First-principles data

| Formula | Symmetry | Case | Functional | Remark | Result |
|---|---|---|---|---|---|
| LaLuO3 (lanthanum lutetium oxide) | #148 | (11-20) facet | r2SCAN meta-GGA | - | surface energy per unit area 1.1 J/m² |
| NaNbN2 | #33 | - | r2SCAN meta-GGA | - | density 3.85 g/cm^3; decomposition energy ΔE_d (compound minus competing phases) -146 meV per atom; E_coh 5.27 eV atom⁻¹ |
| Sr2MnCu2N | #65 | - | r2SCAN meta-GGA | - | shear modulus 34 GPa; E 85 GPa |
| scheelite-type barium tungsten oxide | #88 | - | r2SCAN meta-GGA | - | computed band-gap energy 5.2 eV |
| Pt2Nb11N10 | #156 | - | r2SCAN meta-GGA | - | density 9.54 g/cm^3; decomposition energy ΔE_d (compound minus competing phases) 129 meV per atom; E_coh 6.77 eV atom⁻¹; DOS at E_F 0.24 per eV per atom |
| Sm4RhSn4 (001) surface | #62 | - | r2SCAN meta-GGA | - | surface energy per unit area 1.1 J/m² |
| wolframite indium orthoniobate | - | - | r2SCAN meta-GGA | - | shear modulus 68 GPa; E 181 GPa |
| LiSn2As2 | R-3m | - | r²SCAN+rVV10 | - | density 5.63 g/cm^3; decomposition energy ΔE_d (compound minus competing phases) 5 meV per atom; E_coh 3.24 eV atom⁻¹; DOS at E_F 0.31 per eV per atom |
| SrBiTiO3F3 | Pc | - | HSE06 hybrid DFT | - | computed band-gap energy 4.7 eV |
| K3SrCaY3Mn4O16 | P-1 | - | HSE06 hybrid DFT | - | computed band-gap energy 1.6 eV |
| LiMg2AlTeSe3 | R-3m | - | r²SCAN+rVV10 | - | density 3.99 g/cm^3; decomposition energy ΔE_d (compound minus competing phases) 75 meV per atom; E_coh 3.63 eV atom⁻¹ |
| TlPbIn9Hf3(BO3)14 | #146 | - | r2SCAN meta-GGA | - | shear modulus 54 GPa; E 142 GPa |
| Ca4V2O9 | #2 | - | r²SCAN+U | - | density 3.01 g/cm^3; decomposition energy ΔE_d (compound minus competing phases) 34 meV per atom |
| RbCa2La2BiFe2TiO12 | #2 | - | r2SCAN meta-GGA | the magnetic order is undecided | maximum magnetic moment on an individual atom 3.86 Bohr magnetons; magnetization 0.20 T; energy of the lowest non-ferromagnetic order relative to the ferromagnetic state -164 meV per magnetic atom |
| V18Si18As17Te (001) surface | #35 | slab: large | RPBE | - | RPBE adsorption energy of H 0.08 eV; E_ads of OH (RPBE) 0.41 eV; energy of adsorption of H minus that of OH using the Hammer–Hansen–Nørskov revised PBE (RPBE) functional -0.33 eV |
| SrMn11SeS11 | #8 | - | HSE06 hybrid DFT | - | volume per atom 19 Å^3/atom |